HSE06 predicts that a gold substitutional on gallium (Au(Ga)) in β-Ga2O3 (Ga_oct site, defect charge +2) has an on-site IFC of Au (softest axis) of 45.1 eV/Å², an on-site force constant of Au along the intermediate principal axis of 53.7 eV/Å² and an on-site spring constant k_max of gold in the direction of greatest stiffness of 57.1 eV/Å².

r2SCAN+rVV10 gives the etch step (*Ge)SiF3 + F2(g) → *GeF + SiF4(g) (F2 breaking the last Si-Ge back bond; once the site has reacted with 2 F2; Ge in place of two of the site's Si neighbours) on Si(100)(2×1)-F, one F atop each dimer atom (lateral cell area of 1.18 nm²) (remark: not checked against measurements) an overall reaction energy, separated reactants to separated products of -6.81 eV.

harmonic transition-state theory on rev-vdW-DF2 gives the reaction NH3* → NH2* + H* on Ru(0001) precovered with 0.6 cymene per nm² (1.59 nm² cell, cymene: p-cymene) (remark: this method missed its lab check on clean surfaces' barriers; any barrier to entering the layer is left out) a log₁₀ of the reaction probability per gas-surface collision at 300 °C, without blocking by the layer of -3.6.

LAK ΔSCF on r2SCAN geometries gives a Ga atom (neighbours O at 1.79, 1.80, 1.87 and 1.91 Å; nearest metal Zn at 2.93 Å; 2.42 Å from the defect) at interstitial H (charge +1; as a hydroxyl; nearest metals Ga at 2.4 Å, Ga at 2.5 Å, Ga at 2.8 Å, Ga at 2.8 Å and In at 3.2 Å) in amorphous In-Ga-Zn oxide (In:Ga:Zn = 2:3:1) (remark: not checked against measurements; a learned potential made the glass; without the cell's charged background, about 0.2 eV higher per unit of positive charge) a Ga 2p core-level binding energy shift relative to the Ga average in the defect-free film of 0.44 eV.